- hurlbutite (CaBe2(PO4)2): r2SCAN shifted to the HSE06 gap 589 nm refractive index for polarization 13° off the c-axis 1.60, refractive index along the b axis at 589 nm 1.61, real part of the refractive index at 589 nm with the electric field 14° off the a axis 1.61; vs lab value: refractive index = 1.595 (hurlbutite, single crystal, at 589 nm, least principal value)
- monoclinic W2SeS3 in Pm: r2SCAN shifted to the HSE06 gap + SOC RI (λ = 589 nm, ⊥ ab plane) 3.05, refractive index along the b axis at 589 nm 4.43, RI at 589 nm (along a) 4.43
- monoclinic Ca2AlF8 in C2/m: r2SCAN shifted to the HSE06 gap real part of the refractive index at 589 nm with the electric field 10° off the a axis 2.18, refractive index along the b axis at 589 nm 1.52, refractive index at 589 nm approximately along c* 3.50
- Na3Th2PuN6 in C2/m: r2SCAN shifted to the HSE06 gap refractive index at 589 nm approximately along c* 2.68, refractive index along the b axis at 589 nm 3.53, real part of the refractive index at 589 nm with the electric field 4° off the a axis 3.57
- Ba2Sb2O2Se3 in C2/m: r2SCAN+rVV10 shifted to the HSE06 gap c-axis refractive index at 589 nm 2.38, refractive index at 589 nm normal to the bc plane 3.99, refractive index along the b axis at 589 nm 5.70
- rhombohedral SrZnAsI in R-3m: r2SCAN+rVV10 shifted to the HSE06 gap n(E ⊥ c) at 589 nm 3.11, c-axis refractive index at 589 nm 2.70
- monoclinic C14H14FeO7 in P21: r2SCAN+rVV10 shifted to the HSE06 gap 589 nm refractive index for polarization 46° off the c-axis 1.73, real part of the refractive index at 589 nm with the electric field 25° off the a axis 1.77, refractive index along the b axis at 589 nm 1.77
- monoclinic Nd4B4O11F2 in C2/c: r2SCAN shifted to the HSE06 gap n(589 nm) nearly ⊥ bc 1.84, refractive index along the b axis at 589 nm 1.85, 589 nm refractive index for polarization 6° off the c-axis 1.88
- rhombohedral Gd6WO12 in R-3: r2SCAN shifted to the HSE06 gap n(E ⊥ c) at 589 nm 2.13, c-axis refractive index at 589 nm 2.09
- Cu2ZnSiSe4 in I-42m: r2SCAN shifted to the HSE06 gap n(E ⊥ c) at 589 nm 2.95, c-axis refractive index at 589 nm 3.19
- rhombohedral Ag3SbTe3 in R-3: r2SCAN+rVV10 shifted to the HSE06 gap n(E ⊥ c) at 589 nm 4.52, c-axis refractive index at 589 nm 5.46
- orthorhombic PbC2O4·2H2O in Pnma: r2SCAN+rVV10 shifted to the HSE06 gap RI at 589 nm (along a) 1.78, refractive index along the b axis at 589 nm 1.76, c-axis refractive index at 589 nm 1.79
- Ca5Co2N6 in C2/c: r2SCAN shifted to the HSE06 gap real part of the refractive index at 589 nm with the electric field 5° off the a axis 2.69, refractive index along the b axis at 589 nm 3.13, refractive index at 589 nm approximately along c* 3.64
- trigonal CsPbScCl6 in P312: r2SCAN shifted to the HSE06 gap + SOC n(E ⊥ c) at 589 nm 1.80, c-axis refractive index at 589 nm 1.73
- monoclinic Tl2Cu2Hf3Se8 in C2/m: r2SCAN+rVV10 shifted to the HSE06 gap real part of the refractive index at 589 nm with the electric field 10° off the a axis 3.27, refractive index along the b axis at 589 nm 3.66, refractive index at 589 nm approximately along c* 3.81
- C14H18N4O2S2Si in C2: r2SCAN+rVV10 shifted to the HSE06 gap RI at 589 nm (along a) 1.69, refractive index along the b axis at 589 nm 1.86, RI (λ = 589 nm, ⊥ ab plane) 1.95
- monoclinic Na2BrF8 in C2/m: r2SCAN shifted to the HSE06 gap real part of the refractive index at 589 nm with the electric field 24° off the a axis 1.61, refractive index along the b axis at 589 nm 1.62, 589 nm refractive index for polarization 46° off the c-axis 1.82
- monoclinic AgAuP3 in C2/m: r2SCAN shifted to the HSE06 gap real part of the refractive index at 589 nm with the electric field 27° off the a axis 4.02, refractive index along the b axis at 589 nm 4.31, 589 nm refractive index for polarization 44° off the c-axis 5.15
- LiAc4AuO8 in Cmmm: r2SCAN shifted to the HSE06 gap RI at 589 nm (along a) 2.14, refractive index along the b axis at 589 nm 1.99, c-axis refractive index at 589 nm 2.14
- rhombohedral Sr2LaF7 in R3m: r2SCAN shifted to the HSE06 gap n(E ⊥ c) at 589 nm 1.52, c-axis refractive index at 589 nm 1.51
- orthorhombic SrSnO3 in Pnma: r2SCAN shifted to the HSE06 gap RI at 589 nm (along a) 1.96, refractive index along the b axis at 589 nm 1.96, c-axis refractive index at 589 nm 1.97
- monoclinic Na3Cr2PuS6 in C2/m: r2SCAN shifted to the HSE06 gap refractive index at 589 nm approximately along c* 2.43, refractive index along the b axis at 589 nm 3.34, real part of the refractive index at 589 nm with the electric field 3° off the a axis 3.56
- monoclinic Fe(SeO4)F in C2/c: r2SCAN+U shifted to the HSE06 gap 589 nm refractive index for polarization 3° off the c-axis 1.85, refractive index along the b axis at 589 nm 1.91, n(589 nm) nearly ⊥ bc 1.92
- tetragonal Rb2UOCl5 in I4mm: r2SCAN+U shifted to the HSE06 gap n(E ⊥ c) at 589 nm 1.70, c-axis refractive index at 589 nm 1.72
- trigonal CsNaCeF6 in P-31c: r2SCAN shifted to the HSE06 gap n(E ⊥ c) at 589 nm 1.44, c-axis refractive index at 589 nm 1.43
- CsAg2Br2F in P21/m: r2SCAN+rVV10 shifted to the HSE06 gap real part of the refractive index at 589 nm with the electric field 38° off the a axis 1.94, refractive index along the b axis at 589 nm 1.99, 589 nm refractive index for polarization 49° off the c-axis 2.04
- orthorhombic Ho2UO6 in Immm: r2SCAN shifted to the HSE06 gap RI at 589 nm (along a) 2.36, refractive index along the b axis at 589 nm 2.35, c-axis refractive index at 589 nm 2.41
- RbGdMo2O8 in P-3m1: r2SCAN shifted to the HSE06 gap n(E ⊥ c) at 589 nm 1.81, c-axis refractive index at 589 nm 1.85
- hexagonal LiAuC2 in P-6m2: r2SCAN shifted to the HSE06 gap n(E ⊥ c) at 589 nm 2.22, c-axis refractive index at 589 nm 3.00
- orthorhombic Ca4BiNSe in Cmcm: r2SCAN+rVV10 shifted to the HSE06 gap RI at 589 nm (along a) 3.20, refractive index along the b axis at 589 nm 2.98, c-axis refractive index at 589 nm 3.18
- triclinic TeBr2 in P1: r2SCAN+rVV10 shifted to the HSE06 gap 589 nm refractive index for polarization 17° off the c-axis 3.21, n(589 nm) at 14° from the b axis 3.41, real part of the refractive index at 589 nm with the electric field 32° off the a axis 5.55
- rhombohedral C12H18MoN6O3 in R-3: r2SCAN+rVV10 shifted to the HSE06 gap n(E ⊥ c) at 589 nm 1.86, c-axis refractive index at 589 nm 1.76